Computed values

| Formula | Space group | System | Theory | Result |
|---|---|---|---|---|
| Gd2Fe2SiC | Immm | - | r2SCAN | atomic volume 17.6 Å³ per atom |
| Y2Mg2S5 | Cmcm | - | r²SCAN+rVV10 | total magnetic moment per atom 0.00 μB/atom |
| Sr2Co2O5 | Cc | - | r²SCAN+U | total magnetic moment per atom 0.00 μB/atom |
| Mn3FeO8 | Cmmm | - | r²SCAN+U | total magnetic moment per atom 0.00 μB/atom |
| TlCuFeSe2 | I-4m2 | - | r2SCAN | calculated direct band gap 0.46 eV |
| NaBiTc2O6 | Pmc21 | - | r2SCAN | maximum local moment m_max 1.41 μB; magnetic polarization J 0.00 T; energy change from FM to the most stable non-FM ordering -255.6 meV per magnetic atom |
| CdCr2Se4 spinel | - | double counting: following, kelvin: 600 | PBEsol+DMFT at 600 K | magnetic-ion contribution to the states at the poorer edge of that gap 34 % |
| Cs2KZrF6 | I4/mmm | - | r2SCAN | formation enthalpy -3.31 eV per atom |
| ErIr3Si2 | Imma | - | PBE | shear modulus μ 102.8 GPa; Young's modulus (Y) 264 GPa |
| CdVF4 | P2/c | - | r2SCAN | formation enthalpy -2.73 eV per atom |
| SrBeSi2N4 | P-62c | - | HSE06 | calculated band gap 4.21 eV |
| LiBiW2O8 | I-4 | - | HSE06 | formation enthalpy -1.95 eV per atom |
| KSbF6 | R-3 | - | r2SCAN | formation enthalpy -2.76 eV per atom |
| Ca2Fe7Ge5 | I4/mmm | - | PBEsol | calculated band gap 0.00 eV |
| TlCa2TaO6 | P21/c | gap: HSE06, wavelength: 589, thickness: 500 | an independent-particle absorption spectrum (r²SCAN+rVV10, shifted to HSE06's gap) | νd 24.4 |
| full-Heusler Fe2CrSi | - | - | r2SCAN | atomic volume 10.7 Å³ per atom |
| ScTaAl4 | F-43m | - | r2SCAN | mass density 5.58 g/cm3; energy above the convex hull of competing phases 44 meV/atom; crystal binding energy relative to isolated atoms 4.79 eV per atom; D(EF) 0.10 per eV per atom |
| Zr8H9 | R32 | - | r2SCAN | mass density 5.98 g/cm3; energy above the convex hull of competing phases 89 meV/atom; crystal binding energy relative to isolated atoms 4.34 eV per atom; D(EF) 0.50 per eV per atom |
| UVB4 | Cmmm | compare: structure | PBEsol | GGA-PBEsol atomic volume 9.70 Å³ per atom; PBEsol formation enthalpy ΔHf at 0 K -0.658 eV per atom; maximum local magnetic moment (PBEsol) 0.00 μB |
| K2Ga2Te3 | C2/m | - | r²SCAN+rVV10 | formation enthalpy -0.85 eV per atom |
| CuMn2(HAsO4)2(OH)2 | P21/c | - | r2SCAN | total magnetic moment per atom 0.00 μB/atom |
| Fr2GeTe5 | I4/mcm | no spin | r²SCAN+rVV10 | mass density 5.95 g/cm3 |
| Li3Co2(PO4)(P2O7) | P1 | element: Li | r²SCAN+U | mean binding energy of lithium in the compound 4.73 eV per atom; average voltage for complete lithium deintercalation 4.73 V; ΔV/V0 on Li insertion (V0 = volume of the Li-free host) 7.6 %; energy above competing phases after complete Li removal 99 meV/atom; theoretical gravimetric energy density (Li-ion cathode) 933 Wh/kg |
| PbYMn2O6 | Pmc21 | - | r2SCAN | mass density 7.40 g/cm3; energy above the convex hull of competing phases 72 meV/atom; crystal binding energy relative to isolated atoms 5.41 eV per atom; D(EF) 0.15 per eV per atom |